Simulation summary

Na2CdGeO4 [Pc] / DFT-r2SCAN / ΔHf: -1.8 eV per atom
CsTaSb2 [#140] / r2SCAN+rVV10 / cell volume per atom: 38 Å³ per atom